DFT results

MgZnO2 (Pmc21) with W on 3.12% of the Mg sites (6.6×10²⁰ cm⁻³), ordered alloy, periodic array of neutral dopants, at the undoped r2SCAN lattice, site symmetry m, no spin-orbit coupling; LAK on r²SCAN geometries (remark: the same calculation in HSE06 missed its lab check; another form is close in energy, and other methods may prefer it); electron optical effective mass along a from the rigid bands of the pristine host at equal carrier density: 0.432 m₀; optical mass for E ∥ b in the rigid-band model of the undoped crystal at matched electron density: 0.449 m₀; m*_opt ∥ c (undoped host, rigid bands, same n): 0.442 m₀
Nb-doped MgZnO2 (Pmc2₁) with 3.12% of the Zn sites replaced by Nb (6.6×10²⁰ cm⁻³), non-SOC calculation, ordered alloy host at its undoped r2SCAN lattice constants, periodic neutral impurity array; r2SCAN (remark: the same calculation in HSE06 missed its lab check); electron optical effective mass along a from the rigid bands of the pristine host at equal carrier density: 0.429 m₀; optical mass for E ∥ b in the rigid-band model of the undoped crystal at matched electron density: 0.448 m₀; m*_opt ∥ c (undoped host, rigid bands, same n): 0.439 m₀